Simulation summary

* a free-standing (001) film of 2 cation layers cut from polar orthorhombic (Pca21) Hf0.5Zr0.5O2, polar axis c, Hf and Zr in alternate planes, with 2 H2O taken up on each face and 1 × (H⁺ taken off on the positive face and H⁺ added on the negative face) per 26 Å² cell: r2SCAN+rVV10 (remark: not checked against measurements) surface formation energy (mean of both faces, relative to the crystal and free H2O at 0 K) -0.18 J m-2, energy measured from the monoclinic (P21/c) bulk and a reservoir of free H₂O at 0 K -109.9 meV per cation, energy of the parent bulk crystal relative to the bulk monoclinic (P21/c) phase 39.3 meV per cation
* a free-standing (010) film of 6 cation layers cut from polar orthorhombic (Pca21) HfO2, polar axis c, with 2 × (O replaced by NH) on each face per 26 Å² cell: one-shot HSE06 on r2SCAN+rVV10 orbitals and geometries (remark: not checked against measurements) surface formation energy (mean of both faces, relative to the crystal and free NH3 and H2O at 0 K) 2.95 J m-2, total energy referenced to the monoclinic (P21/c) bulk crystal and isolated NH₃ and H₂O at T = 0 K 879.6 meV per cation, energy of the parent bulk crystal relative to the bulk monoclinic (P21/c) phase 71.9 meV per cation, energy per O-to-NH exchange on the clean film by reaction with NH₃ and loss of H₂O (products minus reactants) 0.835 eV
* substrate-free film with 6 layers of cations cut parallel to (001) from a theta-phase Al₂O₃ crystal (C2/m), indexed using lattice parameters 11.8, 2.9 and 5.6 Å, 2×1 simulation cell, 1 NH₃ per 34 Å² added to each of the two surfaces: LDA on r2SCAN+rVV10 geometries (remark: not checked against measurements) surface formation energy (mean of both faces, relative to the crystal and free NH3 at 0 K) 1.03 J m-2, formation energy from bulk corundum (α, R3̄c) and free NH₃ molecules at 0 K 310.5 meV per cation, energy of the crystal that it was cut from relative to the bulk α (corundum, R-3c) phase 127.8 meV per cation, ΔE_ads per NH₃ vs. the bare slab (exothermic if negative) -3.440 eV
* substrate-free ZrO₂ film with a thickness of 6 cation layers, cut parallel to the (010) plane of the polar Pca21 crystal, biaxially strained by +3%, bare surfaces, polar axis [001]: HSE06 on r2SCAN+rVV10 geometries (remark: not checked against measurements; it may have no barrier to the lower form; only metastable) surface formation energy (mean of both faces, relative to the equally strained crystal) 1.61 J m-2, excess energy over the strain-free bulk monoclinic polymorph (P21/c) 608.4 meV per cation, absolute vacuum-level difference between the two surfaces 0.00 eV
* a free-standing (110) film of 12 cation layers cut from cubic (fluorite, Fm-3m) CeO2, bare: LDA on r2SCAN+rVV10 geometries (remark: not checked against measurements) surface formation energy (mean of both faces) 1.34 J m-2, energy relative to the bulk cubic (fluorite, Fm-3m) phase 290.0 meV per cation, absolute vacuum-level difference between the two surfaces 0.00 eV
* iridium monosilicide (111) (Pnma), outer planes as cut: Si/Ir/Si2/Ir at depths of 0.0/0.2/0.3/0.5 Å, axes: 5.6 × 3.3 × 6.3 Å: rev-vdW-DF2 (remark: not checked against measurements) surface formation energy (at mid-range chemical potentials) 1.84 J m-2, surface formation energy (Si-poor limit) 1.98 J m-2, surface formation energy (Si-rich limit) 1.70 J m-2